Relaxed structures from a DFT study of an ordered monolayer of the carboxylic acid C13H26O2 (R-COOH → RCOO* + H*, R = dodecyl, H* on a surface anion) on bare RuO2(110)

They can include metastable forms, forms that only their symmetry keeps from distorting, and reference structures, such as a clean host or a free molecule. Many lattices were held, and may come from another functional. Learned potentials proposed many of the starting structures, and made any amorphous part.

A slab (26 C, 52 H, 28 O and 12 Ru atoms), relaxed in rev-vdW-DF2 with the first 12 atoms held:
118
Lattice="5.1393 -3.4846 0 3.544 5.2269 0 0 0 48" pbc="T T F"
O 2.57 -1.742 1
O 0 0 1
Ru 3.855 -2.614 2.229
O 4.937 -1.017 2.229
Ru 1.285 -0.871 2.229
O 2.367 0.725 2.229
Ru 4.342 0.871 2.229
O 6.316 1.017 2.229
Ru 1.772 2.613 2.229
O 3.747 2.759 2.229
O 2.57 -1.742 3.457
O 0 0 3.457
O 6.907 -0.87 4.142
O 4.343 0.868 4.143
O 4.539 -1.603 5.398
Ru 5.625 0 5.375
O 1.97 0.139 5.391
O 6.712 1.601 5.392
Ru 3.056 1.741 5.368
O 4.141 3.342 5.385
Ru 6.112 3.483 5.407
Ru 3.544 5.226 5.405
O 4.323 0.883 6.615
O 1.788 2.602 6.614
O 3.545 5.212 7.333
O 6.095 3.481 7.362
O 4.913 -1.047 8.487
Ru 6.872 -0.863 8.544
O 6.322 1.027 8.504
O 2.372 0.75 8.632
Ru 4.355 0.846 8.551
Ru 7.377 2.612 8.586
O 3.708 2.726 8.645
Ru 4.821 4.344 8.599
O 2.57 -1.73 9.756
O 0 0.001 9.852
O 6.552 -0.662 10.605
O 4.646 0.646 10.591
H 3.596 4.997 10.836
H 2.489 -1.568 11.212
C 5.618 0.018 11.161
O 2.504 -1.619 12.263
O 3.93 4.458 12.315
C 5.676 0.175 12.664
H 6.305 1.074 12.823
C 4.916 3.929 12.858
H 4.657 0.424 13.007
H 2.091 2.203 13.018
H 5.596 -1.873 13.371
C 6.259 -0.994 13.459
H 4.311 2.582 14.338
C 4.859 3.544 14.317
H 6.831 2.668 14.525
H 4.202 4.27 14.825
C 6.442 -0.6 14.928
H 7.09 0.296 14.976
H 3.183 -0.88 15.066
C 6.183 3.385 15.059
H 2.822 1.397 15.338
H 5.466 -0.289 15.352
C 1.899 1.788 15.81
H 1.201 0.932 15.859
H 5.393 1.95 16.465
C 5.939 2.913 16.492
H 7.874 2.012 16.837
H 5.263 3.629 17.002
C 2.224 2.261 17.228
H 2.911 3.128 17.175
C 3.66 -2.481 17.326
H 4.216 -1.525 17.353
H 3.771 0.802 17.627
H 6.438 -0.849 17.71
C 2.848 1.179 18.11
H 2.16 0.313 18.169
H 6.348 1.334 18.72
C 6.906 2.29 18.753
H 6.225 3.022 19.231
H 3.685 4.861 19.154
C 3.179 1.656 19.524
H 3.872 2.518 19.468
C 4.604 -3.108 19.622
H 5.166 -2.155 19.652
H 4.72 0.192 19.933
H 2.256 2.037 20.005
C 3.792 0.57 20.408
H 3.102 -0.294 20.457
H 7.257 0.727 21.015
C 7.823 1.678 21.047
H 7.144 2.42 21.511
H 4.59 4.236 21.476
C 4.108 1.043 21.826
H 4.809 1.899 21.779
C 0.371 -0.24 21.933
H 0.942 0.708 21.963
H 5.623 -0.444 22.25
H 3.182 1.433 22.294
C 4.701 -0.046 22.719
H 3.996 -0.898 22.777
H 2.98 3.62 23.318
C 3.569 4.556 23.356
H 8.044 1.831 23.813
H 5.439 3.571 23.804
C 5.025 0.44 24.132
H 5.728 1.29 24.067
H 1.846 0.047 24.28
C 4.787 4.346 24.253
H 6.544 -1.059 24.581
H 4.105 0.84 24.598
C 5.62 -0.649 25.023
H 4.915 -1.485 25.153
H 3.785 3.035 25.648
C 4.426 3.936 25.681
H 5.872 -0.264 26.024
H 6.257 2.842 26.133
H 3.81 4.731 26.141
H 2.754 -0.674 26.618
C 5.651 3.663 26.552
H 5.367 3.379 27.577

A slab (24 O and 12 Ru atoms), relaxed in rev-vdW-DF2 with the first 12 atoms held:
36
Lattice="5.1393 -3.4846 0 3.544 5.2269 0 0 0 48" pbc="T T F"
O 2.57 -1.743 1
O 0 0 1
Ru 3.855 -2.614 2.229
O 4.937 -1.017 2.229
Ru 1.285 -0.871 2.229
O 2.367 0.725 2.229
Ru 4.342 0.871 2.229
O 6.316 1.017 2.229
Ru 1.772 2.613 2.229
O 3.747 2.759 2.229
O 2.57 -1.743 3.457
O 0 0 3.457
O 4.342 0.87 4.125
O 1.772 2.613 4.125
Ru 5.626 -0.001 5.344
Ru 3.057 1.741 5.344
Ru 2.57 -1.743 5.425
O 4.54 -1.605 5.398
O 1.97 0.138 5.398
O 6.713 1.602 5.398
O 4.144 3.344 5.398
Ru 3.544 5.226 5.426
O 4.341 0.87 6.575
O 1.772 2.613 6.575
O 2.572 -1.741 7.365
O 0.001 0.002 7.365
Ru 6.913 -0.867 8.458
Ru 4.343 0.874 8.458
O 4.953 -0.992 8.609
O 2.384 0.751 8.61
O 6.302 0.998 8.605
O 3.733 2.74 8.606
Ru 3.856 -2.61 8.679
Ru 1.288 -0.868 8.68
O 8.68 1.74 9.778
O 6.113 3.481 9.783

A slab (26 C, 52 H, 28 O and 12 Ru atoms), relaxed in rev-vdW-DF2 with the first 12 atoms held:
118
Lattice="0.9744 6.9692 0 -5.1393 3.4846 0 0 0 48" pbc="T T F"
O 0 0 1
O -2.569 1.742 1
Ru -1.285 0.871 2.229
O -0.202 2.467 2.229
Ru -3.854 2.613 2.229
O -2.772 4.21 2.229
Ru -0.797 4.356 2.229
Ru -3.367 6.098 2.229
O -1.393 6.244 2.229
O -3.962 7.986 2.229
O 0 0 3.457
O -2.569 1.742 3.457
O -0.801 4.356 4.15
O -3.365 6.093 4.15
O -0.6 1.883 5.391
O -3.171 3.625 5.392
Ru -2.083 5.225 5.389
O -0.999 6.828 5.383
Ru -4.651 6.968 5.383
Ru 0.971 6.969 5.395
O -3.568 8.571 5.387
Ru -1.597 8.711 5.393
O -0.777 4.347 6.627
O -3.383 6.105 6.639
O 0.956 6.963 7.345
O -1.605 8.699 7.316
O -2.783 4.16 8.486
O -1.38 6.254 8.517
Ru -1.275 0.879 8.575
Ru -0.823 4.358 8.564
Ru -3.335 6.05 8.586
Ru -2.911 9.549 8.565
O -0.183 2.486 8.653
O -3.977 7.928 8.671
O -5.134 3.495 9.708
O -2.587 1.759 9.837
O -1.09 4.509 10.618
O -3.015 5.776 10.665
H -1.917 8.658 10.786
H -0.121 0.136 11.131
C -2.055 5.115 11.21
O -2.842 9.002 12.14
O 0.711 7.143 12.171
C -2.043 5.069 12.736
C -3.635 9.739 12.742
H -1.614 2.954 12.955
H -0.188 3.976 13.017
H -3.097 5.063 13.064
H -1.639 6.05 13.054
C -1.237 3.911 13.356
C -3.757 9.704 14.24
H -3.479 7.584 14.426
H 0.312 6.24 14.508
H -1.993 8.509 14.46
H -4.321 3.685 14.628
C -3.032 8.51 14.828
C -1.293 3.873 14.897
H -1.048 1.734 15.127
H -2.348 3.871 15.231
H -4.674 6.11 15.155
H -0.862 4.8 15.318
C -0.58 2.657 15.515
C -3.048 8.486 16.345
H -2.835 6.346 16.502
H -1.31 7.222 16.48
H -3.542 2.431 16.738
H -4.089 8.516 16.716
C -2.338 7.255 16.888
C -0.582 2.621 17.053
H -0.402 0.473 17.29
H -3.999 4.801 17.255
H -1.624 2.666 17.421
H -0.095 3.532 17.446
C 0.107 1.385 17.649
C -2.286 7.208 18.407
H -0.582 5.889 18.518
H -2.133 5.06 18.566
H -3.314 7.273 18.812
H -1.766 8.106 18.785
C -1.603 5.955 18.939
C 0.157 1.361 19.183
H -3.284 3.508 19.353
H -3.867 9.662 19.406
H -0.871 1.438 19.586
H -4.457 5.744 19.551
C -4.31 3.594 19.76
C -1.531 5.915 20.461
H -1.398 3.766 20.645
H 0.161 4.58 20.589
H -0.997 6.812 20.825
H -2.554 5.998 20.876
C -0.859 4.66 21.009
C -4.243 3.571 21.291
H -2.55 2.226 21.45
H -3.136 8.387 21.507
H -0.126 0.172 21.704
H -3.706 4.466 21.652
C -2.6 9.286 21.86
C -0.79 4.636 22.535
H -0.651 2.488 22.735
H -4.234 6.791 22.703
H -1.814 4.726 22.944
H -0.255 5.535 22.889
C -0.123 3.386 23.105
C -2.531 9.267 23.389
H -2.387 7.103 23.64
H -0.821 7.923 23.572
H -2.973 3.196 23.742
H -3.552 9.349 23.802
C -1.854 8.016 23.945
C -0.077 3.361 24.635
H 0.088 1.197 24.888
H -3.489 5.527 24.858
H -1.108 3.428 25.029
H 0.442 4.267 24.997
H -1.811 8.028 25.046
C -4.533 5.602 25.203
H -4.518 5.617 26.304

A slab (26 C, 52 H, 28 O and 12 Ru atoms), relaxed in rev-vdW-DF2 with the first 12 atoms held:
118
Lattice="5.1393 -3.4846 0 3.544 5.2269 0 0 0 48" pbc="T T F"
O 2.57 -1.742 1
O 0 0 1
Ru 3.855 -2.614 2.229
O 4.937 -1.017 2.229
Ru 1.285 -0.871 2.229
O 2.367 0.725 2.229
Ru 4.342 0.871 2.229
O 6.316 1.017 2.229
Ru 1.772 2.613 2.229
O 3.747 2.759 2.229
O 2.57 -1.742 3.457
O 0 0 3.457
O 6.912 -0.868 4.158
O 4.339 0.87 4.158
Ru 2.575 -1.746 5.39
O 4.545 -1.602 5.39
Ru 0.006 -0.003 5.391
Ru 5.625 0.002 5.402
O 1.977 0.139 5.39
O 6.717 1.597 5.391
Ru 3.055 1.743 5.402
O 4.145 3.341 5.393
O 6.897 -0.879 6.658
O 4.345 0.889 6.658
O 0.02 0.001 7.322
O 6.129 3.472 7.322
Ru 3.881 -2.607 8.532
Ru 4.842 4.341 8.528
O 4.932 -0.995 8.591
Ru 6.89 -0.818 8.62
O 2.33 0.757 8.582
Ru 4.29 0.883 8.619
O 6.28 1.048 8.59
O 3.733 2.77 8.58
O 0.079 0.032 9.798
O 6.121 3.418 9.797
H 0.624 0.454 10.524
H 5.923 2.768 10.531
O 7.04 -0.625 10.602
O 4.151 0.713 10.59
C 3.341 0.223 11.515
O 2.104 0.298 11.523
C 7.226 0.352 11.473
O 6.604 1.427 11.508
H 3.856 2.812 12.149
H 4.817 -1.144 12.183
C 3.109 3.518 12.549
C 4.113 -0.427 12.646
H 3.627 4.457 12.807
H 4.756 0.364 13.076
H 6.296 3.254 13.298
H 1.918 1.992 13.52
C 3.284 -1.109 13.732
C 2.431 2.931 13.794
H 2.512 -0.414 14.109
H 6.79 0.148 14.142
H 4.978 -2.23 14.478
H 4.241 2.03 14.577
C 4.185 -1.569 14.882
C 3.41 2.666 14.937
H 4.714 -0.688 15.297
H 3.874 3.621 15.255
H 6.56 1.996 15.637
H 2.274 1.043 15.797
C 3.469 -2.295 16.02
C 2.733 1.994 16.131
H 2.625 -1.676 16.383
H 1.893 2.626 16.48
H 5.264 -3.207 16.818
H 4.54 1.124 16.941
C 4.404 -2.615 17.189
C 3.672 1.711 17.3
H 4.835 -1.668 17.573
H 4.088 2.665 17.68
H 6.886 0.895 17.97
H 2.598 -0.004 18.059
C 7.282 1.861 18.341
C 2.994 0.957 18.444
H 6.4 2.433 18.691
H 2.111 1.529 18.79
H 3.972 4.537 19.173
H 4.812 0.131 19.277
C 8.217 1.603 19.523
C 3.919 0.683 19.628
H 5.048 -2.655 19.91
H 4.296 1.645 20.028
H 7.194 -0.148 20.277
H 2.883 -1.071 20.355
C 7.559 0.825 20.663
C 3.249 -0.104 20.754
H 6.659 1.37 21.007
H 2.347 0.441 21.096
H 4.251 3.523 21.51
H 5.072 -0.903 21.603
C 4.168 -0.364 21.946
C 3.347 4.062 21.853
H 3.706 5.035 22.245
H 4.528 0.605 22.347
H 2.335 2.299 22.597
H 3.143 -2.128 22.667
C 2.69 3.274 22.987
C 3.5 -1.158 23.068
H 6.922 0.324 23.328
H 2.593 -0.62 23.405
H 4.523 2.502 23.828
H 5.318 -1.952 23.924
C 3.618 3.033 24.177
C 4.414 -1.414 24.266
H 3.97 4.007 24.565
H 4.772 -0.445 24.662
H 2.616 1.254 24.951
H 6.918 2.046 25.015
C 2.965 2.239 25.308
C 3.737 -2.206 25.384
H 2.089 2.771 25.715
H 2.868 -1.661 25.787
H 3.668 2.064 26.138
H 4.429 -2.401 26.219

A slab (26 C, 52 H, 28 O and 12 Ru atoms), relaxed in rev-vdW-DF2 with the first 12 atoms held:
118
Lattice="5.1393 -3.4846 0 3.544 5.2269 0 0 0 48" pbc="T T F"
O 2.57 -1.742 1
O 0 0 1
Ru 3.855 -2.614 2.229
O 4.937 -1.017 2.229
Ru 1.285 -0.871 2.229
O 2.367 0.725 2.229
Ru 4.342 0.871 2.229
O 6.316 1.017 2.229
Ru 1.772 2.613 2.229
O 3.747 2.759 2.229
O 2.57 -1.742 3.457
O 0 0 3.457
O 4.321 0.841 4.148
O 1.755 2.587 4.148
O 4.527 -1.626 5.426
Ru 5.613 -0.02 5.382
O 1.953 0.118 5.428
O 6.693 1.578 5.354
Ru 3.044 1.723 5.383
O 4.13 3.318 5.357
Ru 6.098 3.459 5.403
Ru 3.526 5.2 5.397
O 4.335 0.861 6.631
O 1.765 2.603 6.632
O 8.573 1.584 7.324
O 6.024 3.348 7.344
O 4.833 -1.159 8.447
O 2.264 0.602 8.456
Ru 6.798 -1.014 8.573
Ru 4.241 0.728 8.576
Ru 7.31 2.467 8.56
Ru 4.721 4.218 8.553
O 6.208 0.885 8.678
O 3.642 2.605 8.693
O 2.574 -1.717 9.789
O 3.451 5.053 9.852
H 3.05 -0.994 10.335
O 6.479 -1.265 10.51
O 3.923 0.383 10.553
H 3.175 4.418 10.61
H 6.304 1.407 11.093
H 5.052 2.547 11.518
C 1.998 2.395 11.633
C 4.511 0.548 11.761
O 2.903 3.248 11.751
C 5.553 1.63 11.861
H 1.861 0.473 12.463
H 5.546 -2.044 12.631
O 4.125 -0.15 12.693
C 1.501 1.48 12.741
H 7.026 2.613 13.037
C 6.21 1.891 13.217
H 6.68 0.976 13.61
H 4.639 3.262 13.748
C 1.913 1.836 14.181
C 5.239 2.471 14.238
H 2.551 2.733 14.158
H 4.528 1.682 14.528
H 5.16 -0.713 14.644
H 2.545 1.028 14.585
C 5.878 -1.395 15.13
H 2.938 -1.292 15.243
H 5.33 -2.34 15.312
C 5.857 3.061 15.503
H 4.033 4.119 15.927
H 6.531 2.327 15.987
H 6.911 0.132 16.245
C 6.319 -0.778 16.46
C 4.749 3.472 16.472
H 4.43 0.207 16.787
H 4.174 2.57 16.758
H 1.865 2.021 16.995
C 5.149 -0.404 17.368
H 2.201 -0.108 17.455
H 4.599 -1.319 17.66
C 1.648 -1.024 17.734
H 8.414 1.663 18.017
H 6.087 1.294 18.323
H 5.905 3.579 18.306
C 5.555 0.371 18.623
C 4.005 4.571 18.62
H 3.625 1.299 18.917
H 3.477 3.647 18.923
H 6.285 -0.221 19.208
C 4.368 0.736 19.515
H 1.333 1.085 19.558
H 3.855 -0.19 19.835
C 0.826 0.151 19.863
H 4.009 -2.456 20.113
H 5.228 2.499 20.432
H 1.565 -0.411 20.466
C 4.754 -2.998 20.728
C 4.741 1.558 20.749
H 7.802 1.289 21.038
H 2.782 2.426 21.057
H 5.5 1.011 21.34
C 3.546 1.881 21.646
H 5.555 -1.217 21.661
C 5.081 -2.168 21.968
H 3.062 0.937 21.961
H 3.096 -1.364 22.194
H 0.698 0.787 22.58
H 4.356 3.661 22.575
C 3.849 -1.874 22.822
C 3.907 2.699 22.885
H 6.931 2.395 23.122
H 7.076 0.024 23.248
H 4.694 2.172 23.457
H 4.567 -0.057 23.797
C 2.723 2.972 23.811
C 4.13 -1.033 24.065
H 2.272 2.011 24.119
H 3.207 -0.841 24.636
H 4.841 -1.538 24.739
H 3.572 4.741 24.764
C 3.116 3.778 25.048
H 7.385 0.511 25.688
H 3.853 3.229 25.657

A slab (24 O and 12 Ru atoms), relaxed in rev-vdW-DF2 with the first 12 atoms held:
36
Lattice="5.1393 -3.4846 0 3.544 5.2269 0 0 0 48" pbc="T T F"
O 2.57 -1.742 1
O 0 0 1
Ru 3.855 -2.614 2.229
O 4.937 -1.017 2.229
Ru 1.285 -0.871 2.229
O 2.367 0.725 2.229
Ru 4.342 0.871 2.229
O 6.316 1.017 2.229
Ru 1.772 2.613 2.229
O 3.747 2.759 2.229
O 2.57 -1.742 3.457
O 0 0 3.457
O 4.342 0.872 4.126
O 1.773 2.614 4.125
Ru 5.626 0.001 5.345
Ru 3.058 1.742 5.345
Ru 2.57 -1.742 5.431
O 4.539 -1.602 5.397
Ru 0.001 0 5.418
O 1.972 0.138 5.398
O 6.713 1.604 5.398
O 4.146 3.345 5.398
O 4.342 0.871 6.578
O 1.773 2.613 6.575
O 2.571 -1.742 7.373
O 0.001 0.002 7.359
Ru 4.343 0.872 8.462
Ru 1.773 2.614 8.457
O 4.956 -0.996 8.607
O 2.381 0.75 8.608
O 6.305 0.994 8.606
O 3.73 2.74 8.606
Ru 3.874 -2.625 8.682
Ru 1.267 -0.857 8.683
O 2.57 -1.743 9.732
O 0.001 0.001 9.846

A slab (26 C, 52 H, 40 O and 18 Ru atoms), relaxed in rev-vdW-DF2 with the first 18 atoms held:
136
Lattice="-1.5952 8.7116 0 -6.1137 -3.4846 0 0 0 48" pbc="T T F"
O 0 0 1
O -2.569 1.742 1
O -5.139 3.484 1
O -6.316 -1.017 2.229
Ru -4.341 -0.871 2.229
O -2.367 -0.726 2.229
Ru -1.285 0.871 2.229
O -4.937 1.017 2.229
Ru -3.854 2.613 2.229
O -2.772 4.21 2.229
Ru -6.424 4.356 2.229
Ru -0.797 4.356 2.229
O -5.341 5.952 2.229
Ru -3.367 6.098 2.229
O -1.393 6.244 2.229
O 0 0 3.457
O -2.569 1.742 3.457
O -5.139 3.484 3.457
O -4.33 -0.857 4.144
O -6.898 0.887 4.147
O -3.359 6.112 4.147
Ru -6.105 -3.468 5.399
Ru -3.053 -1.73 5.38
O -1.963 -0.132 5.401
Ru -5.615 0.006 5.379
O -4.53 1.611 5.406
Ru -2.56 1.752 5.399
O -0.591 1.898 5.366
O -7.101 3.359 5.409
Ru -5.128 3.498 5.395
O -3.156 3.635 5.372
Ru -2.074 5.238 5.377
O -5.732 5.381 5.372
O -4.342 -0.874 6.642
O -6.893 0.861 6.615
O -3.378 6.114 6.617
O -6.061 -3.391 7.329
O -2.538 1.781 7.328
O -5.088 3.556 7.334
O -1.336 6.329 8.434
Ru -6.903 0.951 8.544
O -2.736 4.241 8.541
Ru -3.286 6.14 8.549
Ru -4.3 -0.808 8.591
O -2.312 -0.689 8.568
Ru -1.245 0.933 8.579
O -4.93 1.062 8.562
Ru -3.837 2.661 8.586
Ru -6.357 4.435 8.58
O -6.287 -0.936 8.682
O -5.268 6.039 8.686
O -5.106 3.532 9.676
O -6.07 -3.443 9.839
O -2.58 1.758 9.92
H -3.047 1.041 10.428
H -5.734 -2.814 10.619
O -4.103 -0.458 10.637
O -0.994 4.757 10.591
O -2.909 6.05 10.59
C -1.866 5.532 11.135
O -5.383 -1.987 11.728
C -4.662 -0.958 11.695
H -6.481 4.104 11.899
H -3.263 1.501 12.381
H -5.557 2.689 12.399
C -1.598 5.928 12.566
C -6.437 3.306 12.657
H -2.298 0.093 12.848
H -2.47 6.489 12.935
C -4.444 -0.218 12.999
H -5.359 0.388 13.148
C -3.207 0.671 13.107
H -1.486 5.017 13.179
H -4.977 5.532 13.344
H -4.456 -0.975 13.801
H -1.812 2.909 13.889
C -6.27 3.944 14.034
H -4.11 4.138 14.002
H -7.147 4.588 14.239
C -4.997 4.784 14.159
C -3.069 1.264 14.51
H -0.918 1.517 14.497
H -3.97 1.866 14.739
C -1.822 2.131 14.679
H -6.275 3.162 14.82
H -3.594 7.106 14.892
H -3.054 0.451 15.262
H -6.546 0.929 15.464
C -4.888 5.484 15.516
H -2.732 5.705 15.538
H -5.784 6.12 15.67
C -3.63 6.336 15.688
H -5.7 -0.479 16.116
C -1.741 2.791 16.055
H -2.639 3.42 16.213
C -6.599 0.155 16.257
H -4.925 4.725 16.323
H -0.651 -0.071 16.443
H -1.783 2.01 16.84
H -5.213 2.443 17.039
C -3.545 7.019 17.054
H -1.39 7.236 17.083
H -2.847 -1.059 17.206
C -2.286 7.869 17.237
C -6.534 0.83 17.626
H -4.379 1.026 17.682
C -5.271 1.668 17.83
H -1.314 4.955 17.762
H -3.586 6.25 17.85
H -5.417 -2.027 17.998
H -6.595 0.059 18.418
C -0.602 -0.167 18.606
H -3.858 3.94 18.617
H -6.156 5.274 18.625
C -5.455 -2.805 18.787
H -1.496 0.469 18.763
C -5.194 2.338 19.202
H -3.036 2.51 19.249
H -6.078 2.989 19.343
C -3.92 3.16 19.402
H -2.236 7.773 19.4
H -4.04 -0.507 19.565
H -5.258 1.566 19.992
C -5.361 -2.139 20.16
H -2.503 5.453 20.196
H -4.785 6.794 20.226
H -6.255 -1.506 20.319
C -4.096 -1.298 20.331
C -3.83 3.82 20.778
H -5.401 -2.919 20.944
H -1.659 4.036 20.854
H -4.723 4.454 20.935
C -2.564 4.657 20.958
H -4.057 -0.813 21.32
H -3.873 3.037 21.558
H -2.53 5.139 21.948

A slab (26 C, 52 H, 40 O and 18 Ru atoms), relaxed in rev-vdW-DF2 with the first 18 atoms held:
136
Lattice="7.7089 -5.2269 0 3.544 5.2269 0 0 0 48" pbc="T T F"
O 5.139 -3.485 1
O 2.57 -1.742 1
O 0 0 1
Ru 6.424 -4.356 2.229
O 7.507 -2.76 2.229
Ru 3.855 -2.614 2.229
O 4.937 -1.017 2.229
Ru 1.285 -0.871 2.229
Ru 6.911 -0.871 2.229
O 8.886 -0.725 2.229
O 2.367 0.725 2.229
Ru 4.342 0.871 2.229
O 6.316 1.017 2.229
Ru 1.772 2.613 2.229
O 3.747 2.759 2.229
O 5.139 -3.485 3.457
O 2.57 -1.742 3.457
O 0 0 3.457
O 6.921 -0.861 4.143
O 4.346 0.885 4.145
O 1.783 2.623 4.142
Ru 7.716 -5.215 5.406
Ru 5.149 -3.477 5.399
O 7.119 -3.333 5.372
Ru 2.577 -1.731 5.401
Ru 8.208 -1.738 5.373
O 4.549 -1.594 5.378
O 9.288 -0.135 5.397
Ru 5.632 0.009 5.37
O 1.976 0.153 5.38
O 6.721 1.61 5.402
Ru 3.058 1.754 5.38
O 4.148 3.356 5.408
O 9.482 -2.606 6.642
O 6.929 -0.884 6.604
O 4.331 0.884 6.611
O 7.738 -5.18 7.348
O 5.182 -3.443 7.323
O 2.584 -1.683 7.347
O 6.361 1.079 8.442
O 4.96 -1.002 8.535
Ru 6.911 -0.806 8.522
Ru 4.404 0.887 8.542
Ru 6.445 -4.306 8.582
Ru 3.868 -2.562 8.578
Ru 9.506 -2.566 8.595
Ru 1.319 -0.839 8.613
O 8.894 -0.681 8.571
O 3.769 2.766 8.59
O 7.532 -2.695 8.654
O 2.419 0.789 8.655
O 2.6 -1.719 9.702
O 7.745 -5.163 9.831
O 5.138 -3.448 9.93
H 8.241 1.087 10.472
O 9.624 -2.343 10.607
O 6.714 -0.461 10.586
O 4.735 0.736 10.603
H 8.041 -4.565 10.677
C 5.747 0.183 11.158
C 9.058 -2.761 11.683
O 8.309 -3.774 11.79
H 3.592 3.969 12.264
H 7.847 1.275 12.36
C 5.901 0.354 12.649
H 6.535 2.438 12.618
H 8.849 -0.945 12.745
C 9.344 -1.922 12.912
C 6.931 1.459 12.951
H 6.254 -0.603 13.068
H 4.923 0.6 13.092
C 3.129 3.542 13.17
H 3.626 2.57 13.351
H 8.861 -2.4 13.779
H 1.757 -0.041 13.776
H 5.699 -2.807 13.951
H 10.558 0.212 14.157
C 7.345 1.506 14.419
C 3.35 4.472 14.362
H 4.456 -1.659 14.478
C 4.874 -2.664 14.679
C 1.28 -0.491 14.669
H 7.734 0.514 14.714
H 5.343 3.774 14.85
H 6.464 1.694 15.062
H 3.406 1.222 15.308
H 2.858 4.048 15.262
H 7.31 -1.738 15.614
H 8.636 -3.854 15.71
C 1.475 0.425 15.878
C 5.441 -2.715 16.096
H 6.054 -0.643 16.208
C 2.939 0.741 16.19
H 5.877 -3.715 16.278
C 6.498 -1.646 16.364
H 3.494 -0.205 16.35
H 4.617 -2.605 16.829
H 1.006 -0.04 16.769
H 5.025 2.484 16.845
H 8.935 -0.67 17.338
H 2.547 2.583 17.255
C 3.114 1.644 17.412
C 4.572 1.982 17.723
C 7.092 -1.725 17.768
H 7.57 -2.714 17.909
H 7.628 0.365 17.92
H 5.145 1.044 17.866
C 8.105 -0.623 18.071
H 2.653 1.156 18.294
H 3.109 -1.527 18.367
H 6.273 -1.678 18.512
H 4.169 3.811 18.804
C 4.741 2.874 18.953
H 10.481 0.419 19.1
C 6.2 3.218 19.256
H 6.771 2.282 19.419
C 8.67 -0.704 19.488
H 9.169 -1.682 19.627
H 9.143 1.395 19.71
C 9.648 0.417 19.831
H 4.289 2.378 19.834
H 4.747 -0.231 19.87
H 7.832 -0.687 20.213
H 2.249 -0.166 20.306
C 2.832 -1.092 20.467
C 4.294 -0.736 20.74
H 8.455 -3.709 20.895
H 4.89 -1.642 20.943
C 10.216 0.309 21.246
H 10.748 -0.656 21.349
H 2.393 -1.576 21.359
C 7.613 -3.769 21.604
H 7.089 -2.799 21.567
H 4.396 -0.066 21.608
H 9.38 0.275 21.97
H 8.034 -3.885 22.615

A slab (36 O and 18 Ru atoms), relaxed in rev-vdW-DF2 with the first 18 atoms held:
54
Lattice="7.7089 -5.2269 0 3.544 5.2269 0 0 0 48" pbc="T T F"
O 5.139 -3.485 1
O 2.57 -1.743 1
O 0 0 1
Ru 6.424 -4.356 2.229
O 7.507 -2.76 2.229
Ru 3.855 -2.614 2.229
O 4.937 -1.017 2.229
Ru 1.285 -0.871 2.229
Ru 6.912 -0.871 2.229
O 8.886 -0.726 2.229
O 2.367 0.725 2.229
Ru 4.342 0.871 2.229
O 6.316 1.017 2.229
Ru 1.772 2.613 2.229
O 3.747 2.759 2.229
O 5.139 -3.485 3.457
O 2.57 -1.743 3.457
O 0 0 3.457
O 6.911 -0.872 4.125
O 4.342 0.871 4.125
O 1.772 2.613 4.125
Ru 8.196 -1.743 5.343
Ru 5.626 -0.001 5.343
Ru 3.057 1.741 5.343
O 7.109 -3.346 5.398
O 4.54 -1.604 5.398
O 9.283 -0.14 5.399
O 1.97 0.138 5.398
O 6.713 1.602 5.399
Ru 8.683 1.742 5.427
O 4.144 3.344 5.399
Ru 6.113 3.484 5.427
Ru 3.544 5.226 5.426
O 6.911 -0.872 6.575
O 4.341 0.87 6.575
O 1.772 2.613 6.575
O 5.139 -3.483 7.366
O 2.571 -1.742 7.366
O 0.001 0 7.366
Ru 6.913 -0.87 8.457
Ru 4.343 0.873 8.458
Ru 1.773 2.615 8.457
O 7.522 -2.737 8.605
O 4.953 -0.994 8.606
O 8.872 -0.745 8.602
O 2.384 0.749 8.606
O 6.302 0.997 8.603
O 3.732 2.739 8.603
Ru 6.426 -4.354 8.681
Ru 3.857 -2.612 8.681
Ru 1.286 -0.869 8.68
O 8.682 1.739 9.784
O 6.112 3.481 9.78
O 3.542 5.223 9.785
